post-reactive complex in the gas-phase reaction of Nb(CH$_{3}$O)$_{5}$ with HCl to give Nb(CH$_{3}$O)$_{4}$Cl and CH$_{3}$OH, S = 0 | ωB97X-D3(BJ) | H-O bond distance (bond that forms during the reaction): 0.97 Å | H-O Mayer bond order (bond formed by the reaction): 0.91